Compound; Space group; Method; Remark; Heat of formation [eV/atom]
CoPtNi; P3m1; DFT-PBE; doubtful: it includes the strain energy of another functional's geometry; 0.02